ωB97M-V//ωB97X-D3(BJ) run on the gas-phase ligand exchange HfF4 + AlCl3 → HfClF3 + AlCl2F (remark: not checked against measurements) finished: heat of reaction ΔH at 298 K = -1.9 kJ/mol, Gibbs free energy of the products relative to the reactants at 100 °C and 1 bar = -9.3 kJ/mol, Gibbs free energy of the products relative to the reactants at 200 °C and 1 bar = -11.2 kJ/mol, Gibbs free energy of the products relative to the reactants at 300 °C and 1 bar = -13.1 kJ/mol, Gibbs free energy of the products relative to the reactants at 400 °C and 1 bar = -15.0 kJ/mol
rev-vdW-DF2 run on elementary step SiBr2(CH3)2* + * → SiBr(CH3)2* + Br* on Mo(110) (remark: not checked against measurements) finished: ΔE of reaction with adsorbates at infinite separation = -0.22 eV
ωB97M-V without VV10//ωB97X-D3(BJ) run on gaseous HfBr, name: hafnium monobromide finished: magnitude of the dipole moment = 1.98 D
DFT-PBEsol run on TaC in No. 225, random substitution of carbon by oxygen, 2.9 per 100 lattice sites, or 6% of the C sites finished: Fermi-level DOS per atom = 0.31 states/(eV atom)
DFT (r2SCAN) run on diamond cubic Si in No. 227, Cd interstitial (Cd_i), net spin 1 μB at charge +1 and 0 μB at charge 0, in a metastable form at charge 0 (remark: one charge is never the lowest (negative U); such barriers missed their lab check, and real ones can be far lower) finished: Marcus activation energy for electron capture by the defect in charge state +1 = 1.35 eV
DFT (r2SCAN) run on non-crystalline InGaZnO4 formed by cooling at 270 kelvin per picosecond, O atom (bonded to 3 In; 3.19 Å from the defect) at an O vacancy holding one H (charge -1; as H on metal; the missing O was bonded to 2 In and 1 Ga; nearest metals Zn at 1.7 Å, In at 2.0 Å, In at 2.5 Å, Zn at 3.0 Å and Ga at 3.5 Å) (remark: not checked against measurements; a learned potential made the glass; it may ionize in a larger cell; metals trap two of the electrons, and in HSE06 such forms are almost never as stable as charge +1; without the cell's charged background, about 0.2 eV higher per unit of positive charge; with the core hole its sign may differ) finished: ΔE_B(O 1s, initial state) with respect to the pristine-film O average = -0.68 eV, O 1s binding energy shift in the initial-state approximation, relative to the same atom without the defect = -0.11 eV
scalar-relativistic ωB97M-V run on isolated neutral Ba–Hf atom pair, lowest electronic state found, head-on collision, by centre-of-mass energy (remark: not checked against measurements; lacks spin-orbit coupling, which matters here) finished: distance of closest approach at 1 eV = 2.329 Å, distance of closest approach at 3 eV = 2.131 Å, distance of closest approach at 10 eV = 1.867 Å, distance of closest approach at 30 eV = 1.587 Å, distance of closest approach at 100 eV = 1.277 Å, distance of closest approach at 300 eV = 1.007 Å
LDA on r2SCAN+rVV10 geometries run on unsupported (010) nanosheet of 10 cation layers taken from the θ polymorph of Al2O3 (C2/m), indexed on a 11.8 × 2.9 × 5.6 Å cell, bare (remark: not checked against measurements) finished: surface energy (mean of both faces) = 2.15 J m⁻², energy relative to the bulk α (corundum, R-3c) phase = 557.9 meV per cation, energy of the crystal that it was cut from relative to the bulk α (corundum, R-3c) phase = 127.8 meV per cation, size of the vacuum-level shift from one face to the other = 0.00 eV
RPBE//rev-vdW-DF2 run on AlCl3I* → AlCl3* + I* step on the Al-terminated γ-TiAl(110) slab finished: E_a from the adsorbed reactant = 0.82 eV
HSE06 on r2SCAN geometries run on non-crystalline In–Ga–Zn oxide with [In]:[Ga]:[Zn] = 1:2:1, In atom (neighbours O at 2.10, 2.11, 2.12, 2.16 and 2.21 Å; nearest metal Zn at 2.92 Å; 2.45 Å from the defect) at an O vacancy (charge +1; the missing O was bonded to 1 In, 2 Ga and 1 Zn; nearest metals Ga at 1.8 Å, Zn at 2.3 Å, Ga at 2.4 Å, In at 2.5 Å and Ga at 3.6 Å) (remark: a learned potential made the glass; this form is never the stable one in HSE06) finished: spin-up minus spin-down s-electron count in the atomic PAW sphere = 0.003 electrons, n_p↑ − n_p↓ within the atomic PAW sphere = 0.003 electrons, d contribution to the atomic spin moment inside the PAW sphere = 0.003 electrons
DFT (r2SCAN) run on silicon adatom on the mixed iridium–silicon termination of MnP-type IrSi(010), ideal cut (remark: not checked against measurements; the perfect crystal would probably distort at 0 K; this ideal face wouldn't be stable in equilibrium; the crystal distorts easily, so it may depend on the cell; may not be converged with the cell's size) finished: effective formation energy E_f,eff at T = 300 °C, referenced to the stoichiometric bulk = 0.86 eV
DD-r2SCAN run on monoclinic HfO2 in No. 14, S dopant on an O site (S_O), in its lowest form at each charge (remark: not checked against measurements) finished: lowest principal value of the force dipole tensor at defect charge q = 0 (positive when it dilates the crystal) = -3.9 eV, median of the three elastic dipole tensor eigenvalues for the defect with charge 0 (positive when the crystal tends to expand) = 7.8 eV, highest principal component of the elastic dipole tensor, P_max (charge state 0, positive for expansion of the host) = 23.4 eV